1. C16H14CdN4O2Se2 in P21/c: r2SCAN+rVV10 2p-projected electron count per N site in the occupied bands 3.7, occupied N 2p band centre relative to the VBM -3.98 eV, 1s-projected electron count per H site in the occupied bands 0.7, occupied H 1s band centre relative to the VBM -5.66 eV, 4p-projected electron count per Se site in the occupied bands 4.3, occupied Se 4p band centre relative to the VBM -1.48 eV
2. KSrSnCl5 in C2/c: r2SCAN+rVV10 3p-projected electron count per K site in the occupied bands 6.0, occupied K 3p band centre relative to the VBM -12.35 eV, 5s-projected electron count per Sn site in the occupied bands 1.9, occupied Sn 5s band centre relative to the VBM -4.39 eV, 5p-projected electron count per Sn site in the occupied bands 1.4, 3p-projected electron count per Cl site in the occupied bands 5.6
3. rhombohedral InSnSe2 in R-3m: r2SCAN+rVV10 5s-projected electron count per In site in the occupied bands 1.4, normalized first moment of the occupied In 5s projected density of states about E_F -4.46 eV, 5p-projected electron count per In site in the occupied bands 1.4, 5s-projected electron count per Sn site in the occupied bands 1.8, normalized first moment of the occupied Sn 5s projected density of states about E_F -6.30 eV, 5p-projected electron count per Sn site in the occupied bands 1.8
4. orthorhombic TlCeF5 in Immm: r2SCAN 6s-projected electron count per Tl site in the occupied bands 1.9, occupied Tl 6s band centre relative to the VBM -1.45 eV, 6p-projected electron count per Tl site in the occupied bands 0.3, occupied Tl 6p band centre relative to the VBM -2.86 eV, 5d-projected electron count per Ce site in the occupied bands 1.2, occupied Ce 5d band centre relative to the VBM -3.39 eV